Simulation summary

[DFT-r2SCAN] PtTe2 (space group P2_1/c, #14): ρ_calc = 8.43 g/cc, atomisation energy per atom = 3.72 eV per atom; vs measured: PtTe2 (moncheite, P-3m1): density 10.16 g/cm³
[r2SCAN+rVV10] Hf5Pt2Cu3In3Sn2 (space group R3m): ρ_calc = 11.34 g/cc, atomisation energy per atom = 5.43 eV per atom
[r2SCANh] Be15Sn2Ge15N32 (space group P1, #1): ρ_calc = 5.21 g/cc
[DFT-HSE06] TbBi2O4Cl (space group P4/mmm, #123): ρ_calc = 8.36 g/cc, energy relative to competing phases = -77 meV per atom
[DFT-r2SCAN] MgCoNi12Si11 (space group Pmm2, #25): ρ_calc = 6.01 g/cc, atomisation energy per atom = 4.91 eV per atom, density of states at the Fermi level = 0.499 per eV per atom
[DFT-r2SCAN] Co21PdAl17Te2 (space group P3m1, #156): ρ_calc = 6.62 g/cc, energy relative to competing phases = 39 meV per atom, atomisation energy per atom = 4.56 eV per atom, density of states at the Fermi level = 0.35 per eV per atom
[DFT-r2SCAN] Ba2MoO3F4 (space group Cc): ρ_calc = 5.25 g/cc, energy relative to competing phases = -28 meV per atom, atomisation energy per atom = 5.54 eV per atom
[DFT-r2SCAN] GdSc15O24 (space group P1, #1): ρ_calc = 4.08 g/cc, energy relative to competing phases = 78 meV per atom, atomisation energy per atom = 7.09 eV per atom